Computed values

Q: What does PBEsol give for yttrium nickel borocarbide [I4/mmm]?
A: The lattice constant a is 3.502 Å, the c-axis lattice parameter is 10.32 Å, the ρ is 6.294 g/cm³, the average distance from each atom to its closest neighbor is 1.846 Å and the shortest interatomic distance d_min is 1.492 Å.
Experiment gives it a = 3.529, c = 10.538 Å (300 K).